When a ZrS2 (0001)/Ag2BaS2 (0001) junction is calculated with r2SCAN+rVV10 with HSE06 band edges, the valence band offset E_v(ZrS2) − E_v(Ag2BaS2) is -1.17 eV and the conduction band offset E_c(ZrS2) − E_c(Ag2BaS2) is -1.48 eV. When a ThOS (001)/BaSnO3 (100) junction, fit 3 is calculated with r2SCAN+rVV10 with HSE06 band edges, the valence band offset E_v(ThOS) − E_v(BaSnO3) is 1.16 eV and the conduction band offset E_c(ThOS) − E_c(BaSnO3) is 0.423 eV. When P4/nmm LaOF(100) on C2/m Ga2O3(100) is calculated with r2SCAN+rVV10 with HSE06 band edges, the valence band offset E_v(LaOF) − E_v(Ga2O3) is 0.547 eV and the conduction band offset E_c(LaOF) − E_c(Ga2O3) is 2.77 eV. We ran r2SCAN+rVV10 with HSE06 band edges on Fm-3m RbBr(110) on Ia-3 Sc2O3(110) and found that its valence band offset E_v(RbBr) − E_v(Sc2O3) is -0.308 eV and its conduction band offset E_c(RbBr) − E_c(Sc2O3) is -0.634 eV. When a CdZnTe2 (001) [zincblende (100)]/Mg3P2 (100) junction is calculated with r2SCAN+rVV10 with HSE06 band edges, the valence band offset E_v(CdZnTe2) − E_v(Mg3P2) is 0.449 eV and the conduction band offset E_c(CdZnTe2) − E_c(Mg3P2) is -0.253 eV. When a SnSe (010) [Cmcm]/InGaO3 (11-20) junction is calculated with r2SCAN+rVV10 with HSE06 band edges, the valence band offset E_v(SnSe) − E_v(InGaO3) is 2.96 eV and the conduction band offset E_c(SnSe) − E_c(InGaO3) is 0.157 eV. When an InGaO3 (10-10)/MoSe2 (0001) junction, fit 2 is calculated with r2SCAN+rVV10 with HSE06 band edges, the valence band offset E_v(InGaO3) − E_v(MoSe2) is -1.43 eV and the conduction band offset E_c(InGaO3) − E_c(MoSe2) is 0.463 eV. When a K2PtCl4 (100)/Ge2As2Te5 (0001) junction is calculated with r2SCAN+rVV10 with HSE06 band edges, the valence band offset E_v(K2PtCl4) − E_v(Ge2As2Te5) is -0.961 eV and the conduction band offset E_c(K2PtCl4) − E_c(Ge2As2Te5) is 1.66 eV. We ran r2SCAN+rVV10 with HSE06 band edges on a GaAs (110)/WSe2 (0001) junction and found that its valence band offset E_v(GaAs) − E_v(WSe2) is -0.0676 eV and its conduction band offset E_c(GaAs) − E_c(WSe2) is -0.177 eV. When a PbF2 (111)/GaAs (111)B junction, fit 2 is calculated with r2SCAN+rVV10 with HSE06 band edges, the valence band offset E_v(PbF2) − E_v(GaAs) is -3.79 eV and the conduction band offset E_c(PbF2) − E_c(GaAs) is 0.328 eV. When a SrSiO3 (100)/Ca3V2O8 (100) junction, fit 2 is calculated with r2SCAN+rVV10 with HSE06 band edges, the valence band offset E_v(SrSiO3) − E_v(Ca3V2O8) is -0.598 eV and the conduction band offset E_c(SrSiO3) − E_c(Ca3V2O8) is 0.857 eV. When a cubic CdS (111)A/rhombohedral Al2O3 (0001) junction is calculated with r2SCAN+rVV10 with HSE06 band edges, the valence band offset E_v(CdS) − E_v(Al2O3) is 1.33 eV and the conduction band offset E_c(CdS) − E_c(Al2O3) is -4.75 eV. When a Rb2P3 (011)/LiH (100) junction is calculated with r2SCAN+rVV10 with HSE06 band edges, the valence band offset E_v(Rb2P3) − E_v(LiH) is 1.57 eV and the conduction band offset E_c(Rb2P3) − E_c(LiH) is -1.03 eV. When an Al5C3N (0001)/TiO2 (110) [P4_2/mnm] junction is calculated with r2SCAN+rVV10 with HSE06 band edges, the valence band offset E_v(Al5C3N) − E_v(TiO2) is 2.48 eV and the conduction band offset E_c(Al5C3N) − E_c(TiO2) is 1.40 eV. We ran r2SCAN+rVV10 with HSE06 band edges on Pnma GeS(100) on Fmmm Cs2P3(111) and found that its valence band offset E_v(GeS) − E_v(Cs2P3) is -0.881 eV and its conduction band offset E_c(GeS) − E_c(Cs2P3) is -0.581 eV. When a NaBr (100)/hexagonal CdSe (10-10) junction is calculated with r2SCAN+rVV10 with HSE06 band edges, the valence band offset E_v(NaBr) − E_v(CdSe) is -1.41 eV and the conduction band offset E_c(NaBr) − E_c(CdSe) is 2.47 eV. When an As2Se3 (010)/Ca2SiO4 (100) junction is calculated with r2SCAN+rVV10 with HSE06 band edges, the valence band offset E_v(As2Se3) − E_v(Ca2SiO4) is 0.641 eV and the conduction band offset E_c(As2Se3) − E_c(Ca2SiO4) is -3.32 eV. We ran r2SCAN+rVV10 with HSE06 band edges on a CdZnTe2 (100) [zincblende (110)]/InAs (110) junction and found that its valence band offset E_v(CdZnTe2) − E_v(InAs) is -0.0948 eV and its conduction band offset E_c(CdZnTe2) − E_c(InAs) is 1.14 eV. When C2/c Y2MoO6(010) on R3m MoS2(0001) is calculated with r2SCAN+rVV10 with HSE06 band edges, the valence band offset E_v(Y2MoO6) − E_v(MoS2) is -1.99 eV and the conduction band offset E_c(Y2MoO6) − E_c(MoS2) is -0.0733 eV. When a Ba2ZnN2 (001)/MoSe2 (0001) junction, fit 2 is calculated with r2SCAN+rVV10 with HSE06 band edges, the valence band offset E_v(Ba2ZnN2) − E_v(MoSe2) is 0.694 eV and the conduction band offset E_c(Ba2ZnN2) − E_c(MoSe2) is 0.477 eV. When a GeS (001)/BaSnO3 (110) junction is calculated with r2SCAN+rVV10 with HSE06 band edges, the valence band offset E_v(GeS) − E_v(BaSnO3) is 1.95 eV and the conduction band offset E_c(GeS) − E_c(BaSnO3) is 1.06 eV. We ran r2SCAN+rVV10 with HSE06 band edges on a Sb2Se3 (101)/CaSe (100) junction, fit 2 and found that its valence band offset E_v(Sb2Se3) − E_v(CaSe) is -0.504 eV and its conduction band offset E_c(Sb2Se3) − E_c(CaSe) is -2.01 eV. We ran r2SCAN+rVV10 with HSE06 band edges on Pnma Sb2S3(101) on Fm-3m BaF2(111), fit 3 and found that its valence band offset E_v(Sb2S3) − E_v(BaF2) is 3.38 eV and its conduction band offset E_c(Sb2S3) − E_c(BaF2) is -3.67 eV. When F-43m ZnSe(110) on R-3m Bi2Se3(0001), fit 2 is calculated with r2SCAN+rVV10 with HSE06 band edges, the valence band offset E_v(ZnSe) − E_v(Bi2Se3) is -0.307 eV and the conduction band offset E_c(ZnSe) − E_c(Bi2Se3) is 1.81 eV.